First-principles data

When an O atom (bonded to 1 Al at 1.87 Å and 2 Hf at 2.02 to 2.21 Å; 1.7 Å into the monoclinic HfO2(001) from the electrode's outer plane) in a stack of Ti3AlC–monoclinic HfO2–Ti3AlC junction with all three layers (001)-oriented is calculated with r2SCAN ΔSCF (remark: atoms' shifts narrowly missed their lab check; one small model of the interface; the stack's own moments are left out; the shift's zero is unsure by a few tenths of an eV), the EB − ⟨EB⟩ for O 1s (average taken in monoclinic HfO2(001), 3–5.5 Å from the metal) is -0.71 eV.